We ran DFT-PBEsol on a two-dimensional (2D) nanosheet of Re2WS6 (remark: doubtful: the smearing may have much effect on the result) and found that its maximum spin magnetic moment on a single atom is 0.000 μB.
When the (001) surface of galena (PbS) [Fm-3m] (17.7 Å film) is calculated with DFT-PBEsol, the conduction band minimum below the vacuum level is 3.54 eV. As measured, PbS (Fm-3m) has an electron affinity of 4.6 eV (300 K).